DFT results

r²SCAN+rVV10 run on Tl3ScSe3 (space group P21/m), (001) surface finished: ionisation energy = 4.19 eV
r²SCAN+rVV10 run on Mg2CdZn2Se5 (space group Imm2), (110) surface finished: surface energy γ = 0.75 J m-2
Boltzmann equation in r²SCAN+rVV10, with In's mass set to 69.7 run on Al₄InSb₅ (space group Imm2), temperature: 300, mass of: In, mass: 69.7 finished: relative coherence contribution to the lattice thermal conductivity at 300 K (BTE, r2SCAN, one element's mass changed) = 0.64 %, r2SCAN BTE 4ph share of heat-carrying phonon scattering at T = 300 K with mass substitution on one element = 17.6 %, phonon mean free path at 50% cumulative lattice thermal conductivity at 300 K (BTE, r2SCAN, one element's mass changed) = 573.2 nm, BTE-calculated LTC along the a axis at 300 K using r2SCAN with one element assigned a different mass = 31.03 W m-1 K-1, κ_l,b (300 K, BTE, r2SCAN, mass substitution on one element) = 22.90 W m-1 K-1, lattice thermal conductivity along the c axis at 300 K (BTE, r2SCAN, one element's mass modified) = 26.11 W m-1 K-1
r2SCAN meta-GGA run on rock-salt CoO (space group Fm-3m) finished: shear modulus μ = 69 GPa, tensile modulus = 185 GPa; vs experiment: shear modulus = 72 GPa (polycrystal, 298 K), Young's modulus = 170 GPa (before the drop near the Néel temperature)
r²SCAN+U run on orthorhombic VCaO₃ (space group Pnma) finished: calculated density = 4.29 g cm⁻³, ΔE vs. competing phases = -3 meV atom⁻¹; vs experiment: density = 4.291 g/cm³ (perovskite type, X-ray cell volume)
r2SCAN meta-GGA run on Sn₂Au₂Cs (space group C2/m) finished: ΔH_f = -0.32 eV per atom
r2SCAN meta-GGA run on germanium ditelluride (space group I4̄2d) finished: cell volume per atom = 36.0 Å3/atom
r2SCAN meta-GGA run on Y₄GeS₃ (space group I4/mmm) finished: ρ(300 K) for 8 nm × 8 nm wire (r2SCAN, SOC-corrected where applicable) = 36.8 uOhm cm, Drude momentum relaxation time of electrons at 300 K in r2SCAN, with any spin-orbit coupling correction included = 10.9 fs, ρ_ph(77 K) from Ziman's formula (r2SCAN, with any SOC correction) = 2.94 uOhm cm, plasma energy ħω_p calculated with r2SCAN, including any SOC shift = 4.65 eV, relative increase in electron-phonon resistivity with temperature at 300 K in r²SCAN (spin-orbit correction included, if any) = 0.369 % per K, electrical resistivity anisotropy ratio (max/min) = 1.07
r²SCAN, with independent particles run on ZnNiDy (space group P6̄2m) finished: extinction coefficient k of the film at 248 nm = 2.05, thin-film refractive index (n) at λ = 248 nm = 1.39
TASK run on In₄Sc₂O₉ (space group P3̄c1) finished: calculated TASK lowest direct band gap minus fundamental band gap = 0.11 eV
r²SCAN+U run on NiAsO₃ (space group R3) finished: ΔH_f = -1.16 eV per atom
HSE06, intrinsic part, bands filled at 300 K run on titanium monosulfide (space group P6̄m2) finished: spin-Hall conductivity (SHC) at the HSE06 level = -118 ħ/e S/cm, HSE06 intrinsic SHC for a spin current polarized along its flow direction = 189 ħ/e S/cm
r2SCAN meta-GGA run on PbTlLiO₄ (space group Imma) finished: lattice thermal conductivity along the a axis at 300 K from the Boltzmann transport equation with r2SCAN = 3.70 W m-1 K-1, BTE-calculated b-direction phonon thermal conductivity κ_ph at 300 K in r2SCAN = 2.90 W m-1 K-1, κ_L,c(300 K) from DFT (r2SCAN) + phonon BTE = 3.07 W m-1 K-1, κ-weighted median phonon MFP (r2SCAN, BTE, 300 K) = 12.1 nm, mean κ_lat at 300 K with no phonon–isotope scattering (r2SCAN phonon BTE) = 3.23 W m-1 K-1, four-phonon scattering rate of heat-carrying phonons normalized to their total rate at 300 K (Boltzmann equation, r2SCAN functional) = 13.5 %
r2SCAN meta-GGA run on Heusler Co2FeSn (space group Fm-3m) finished: energy width ΔE of the transparent range above the lowest plasmon resonance = 0.07 eV, energy width of the hyperbolic regime = 0.00 eV, metric chroma (C*) = 15, lightness index L* = 82, a* = 2, CIELAB yellow-blue coordinate b* = 15
r2SCAN meta-GGA run on NbTi₄C₄ (space group C2/m) finished: calculated density = 5.30 g cm⁻³, ΔE vs. competing phases = 0 meV atom⁻¹, atomization energy per atom = 7.10 eV per atom, density of states at the Fermi energy = 0.30 per eV per atom
r²SCAN, for the best-conducting or the mean polarisation run on half-Heusler CoVSb (remark: above a zero of ε1 at 0.70 eV that is too damped to count) finished: lowest plasmon energy (best-conducting or mean polarization) = 17.49 eV
r²SCAN+U with the gap of HSE06, with independent particles run on α-cobalt metavanadate, gap: HSE06, wavelength: 285, period: 115, width: 34, height: 172 finished: thin-film refractive index (n) at λ = 285 nm = 3.24, extinction coefficient k of the film at 285 nm = 0.97
r2SCAN meta-GGA run on L10 PtNi, (100) face finished: workfunction = 4.80 eV
r2SCAN meta-GGA run on RuTb₄Te (space group Pnma) finished: ΔH_f = -0.74 eV per atom
r2SCAN meta-GGA run on Mo₃N₂ (space group R3̄m) (remark: without scattering by electrons; metallic, and in good metals electrons carry most of the heat; the lattice part leaves out scattering by electrons, so may be too high) finished: lattice thermal conductivity along the a axis at 300 K from the Boltzmann transport equation with r2SCAN = 25.82 W m-1 K-1, BTE-calculated b-direction phonon thermal conductivity κ_ph at 300 K in r2SCAN = 25.82 W m-1 K-1, κ_L,c(300 K) from DFT (r2SCAN) + phonon BTE = 17.41 W m-1 K-1, mean κ_lat at 300 K with no phonon–isotope scattering (r2SCAN phonon BTE) = 27.86 W m-1 K-1, largest eigenvalue of κ_lat (r2SCAN, phonon BTE, T = 300 K) = 25.82 W m-1 K-1
r2SCAN meta-GGA run on bismuth oxysulfide (space group Pnnm) finished: magnetization M = 0.00 μ_B/atom
DD-r²SCANH with spin-orbit coupling run on MgCdS2 (space group P-4m2) finished: lowest direct band-to-band transition energy minus band gap in DD-r2SCANH = 0.00 eV
r2SCAN meta-GGA run on BaC4O4 (space group I4/mcm) finished: largest eigenvalue of κ_lat (r2SCAN, phonon BTE, T = 300 K) = 4.49 W m-1 K-1
r2SCAN meta-GGA run on Al₃Au₇Ca₂ (space group P2/m) finished: line resistivity at 8 nm linewidth and 300 K (square cross-section, r2SCAN) = 30.8 uOhm cm
r²SCAN+U run on CuV2(PO4)3 (space group R-3c) finished: bulk modulus B_0 = 137 GPa
r²SCANh run on TiMg₄N₄ (space group P1̄) finished: calculated direct band gap = 3.01 eV, calculated density = 3.15 g cm⁻³, ΔE vs. competing phases = 35 meV atom⁻¹
HSE06 hybrid DFT run on CuGeAsS (space group R3m) finished: BTE-calculated a-axis lattice thermal conductivity κ_L at T = 300 K at the HSE06 level = 12.99 W m-1 K-1, lattice thermal conductivity along the b axis at 300 K from the Boltzmann transport equation with HSE06 = 12.99 W m-1 K-1, c-axis κ_l at T = 300 K obtained by solving the BTE at the HSE06 level = 9.37 W m-1 K-1, κ-weighted median phonon MFP (HSE06, BTE, 300 K) = 154.9 nm, average lattice thermal conductivity without isotope scattering at 300 K from the Boltzmann transport equation using HSE06 = 11.97 W m-1 K-1, HSE06 four-phonon scattering fraction for heat-carrying modes at 300 K = 15.1 %
r2SCAN meta-GGA run on OsMn (space group P6̄m2) finished: calculated density = 14.90 g cm⁻³, ΔE vs. competing phases = 115 meV atom⁻¹, atomization energy per atom = 5.67 eV per atom, density of states at the Fermi energy = 0.75 per eV per atom
r²SCAN+rVV10 run on MgIn2Te4 (space group I-4), (100) surface finished: surface energy γ = 0.52 J m-2
HSE06 hybrid DFT run on W₂BaO₆ (space group C2/m), temperature: 300 finished: c-axis κ_l at T = 300 K obtained by solving the BTE at the HSE06 level = 2.90 W m-1 K-1
r2SCAN meta-GGA run on Pt₂Ca₂Ge (space group C2/c) finished: magnetization M = 0.00 μ_B/atom
r²SCAN, with independent particles run on L11 PdAg (space group R-3m) finished: extinction coefficient k of the film at 365 nm = 2.52, thin-film refractive index (n) at λ = 365 nm = 1.67